Computed values

r2SCAN+rVV10 gives the orthorhombic SnSiSe₃(110) surface [#72] a surface energy σ of 0.16 J/m².